- [RuO4](aq) + H2O ⇌ [RuO4(OH)]⁻(aq) + H⁺(aq): LC-ωPBE-D3(BJ)/SMD//B3LYP-D4 with no outer waters and a literature proton hydration energy (remark: the same calculation in ωB97M-V/SMD missed its lab check; the method's mean absolute error on like measurements is 4.1 log units) pKa at 25 °C 25.8